We ran a collision-limit estimate on r²SCAN-D4//PBE0-D3(BJ) on the gas-phase reaction SiMe3(OEt) → SiMe2(OEt) + Me (remark: not checked against measurements) and found that its upper bound on log10(k∞/s⁻¹) at 200 °C is -20.8, its upper bound on log10(k∞/s⁻¹) at 300 °C is -13.8 and its upper bound on log10(k∞/s⁻¹) at 400 °C is -9.0.
When the gas-phase reaction AlMe2(nPr) → AlMe2 + nPr is calculated with a collision-limit estimate on PBE0-D3(BJ) (remark: not checked against measurements), the upper bound on log10(k∞/s⁻¹) at 200 °C is -14.9, the upper bound on log10(k∞/s⁻¹) at 300 °C is -9.0 and the upper bound on log10(k∞/s⁻¹) at 400 °C is -4.8.
When the gas-phase reaction LaCl2(NEtMe) → LaCl2 + NEtMe is calculated with a collision-limit estimate on PBE0-D3(BJ) (remark: not checked against measurements), the upper bound on log10(k∞/s⁻¹) at 200 °C is -20.2, the upper bound on log10(k∞/s⁻¹) at 300 °C is -13.3 and the upper bound on log10(k∞/s⁻¹) at 400 °C is -8.4.
We ran a collision-limit estimate on ωB97M(2)//PBE0-D3(BJ) on the gas-phase reaction ZrCl3(OMe) → ZrCl3 + OMe (remark: not checked against measurements) and found that its upper bound on log10(k∞/s⁻¹) at 200 °C is -35.2, its upper bound on log10(k∞/s⁻¹) at 300 °C is -25.8 and its upper bound on log10(k∞/s⁻¹) at 400 °C is -19.2.
We ran a collision-limit estimate on ωB97M-V//PBE0-D3(BJ) on the gas-phase reaction [SrBr2]2 → 2 SrBr2 (remark: not checked against measurements) and found that its upper bound on log10(k∞/s⁻¹) at 200 °C is -5.7, its upper bound on log10(k∞/s⁻¹) at 300 °C is -1.4 and its upper bound on log10(k∞/s⁻¹) at 400 °C is 1.7.
When the gas-phase reaction TiCl4(thf) → TiCl4 + THF (thf: tetrahydrofuran) is calculated with a collision-limit estimate on r²SCAN-D4//PBE0-D3(BJ) (remark: not checked against measurements; at the collision or kT/h limit), the upper bound on log10(k∞/s⁻¹) at 300 °C is 13.1.
When the gas-phase reaction [SrMe2]2 → 2 SrMe2 is calculated with a collision-limit estimate on CCSD(T)//PBE0-D3(BJ) (remark: not checked against measurements), the upper bound on log10(k∞/s⁻¹) at 200 °C is -7.9, the upper bound on log10(k∞/s⁻¹) at 300 °C is -3.3 and the upper bound on log10(k∞/s⁻¹) at 400 °C is -0.1.
When the gas-phase reaction LaCp3(NHMe2) → LaCp3 + HNMe2 is calculated with a collision-limit estimate on CCSD(T)//PBE0-D3(BJ) (remark: not checked against measurements), the upper bound on log10(k∞/s⁻¹) at 200 °C is 8.7, the upper bound on log10(k∞/s⁻¹) at 300 °C is 10.4 and the upper bound on log10(k∞/s⁻¹) at 400 °C is 11.5.
When the gas-phase reaction Si(NH2)2(NMe2)2 → Si(NH2)(NMe2)2 + NH2 is calculated with a collision-limit estimate on CCSD(T)//PBE0-D3(BJ) (remark: not checked against measurements), the upper bound on log10(k∞/s⁻¹) at 200 °C is -31.3, the upper bound on log10(k∞/s⁻¹) at 300 °C is -22.4 and the upper bound on log10(k∞/s⁻¹) at 400 °C is -16.1.
When the gas-phase reaction MoF5(hmds) → MoF5 + hmds (hmds: bis(trimethylsilyl)amido) is calculated with a collision-limit estimate on r²SCAN-D4//PBE0-D3(BJ) (remark: not checked against measurements), the upper bound on log10(k∞/s⁻¹) at 200 °C is -6.7, the upper bound on log10(k∞/s⁻¹) at 300 °C is -1.7 and the upper bound on log10(k∞/s⁻¹) at 400 °C is 1.7.
We ran a collision-limit estimate on ωB97M(2)//PBE0-D3(BJ) on the gas-phase reaction YCp2(tBu) → YCp2 + tBu (remark: not checked against measurements) and found that its upper bound on log10(k∞/s⁻¹) at 200 °C is -5.9, its upper bound on log10(k∞/s⁻¹) at 300 °C is -1.3 and its upper bound on log10(k∞/s⁻¹) at 400 °C is 1.9.
We ran a collision-limit estimate on PBE0-D3(BJ) on the gas-phase reaction PEt3 → PEt2 + Et (remark: not checked against measurements) and found that its upper bound on log10(k∞/s⁻¹) at 200 °C is -11.1, its upper bound on log10(k∞/s⁻¹) at 300 °C is -5.7 and its upper bound on log10(k∞/s⁻¹) at 400 °C is -1.9.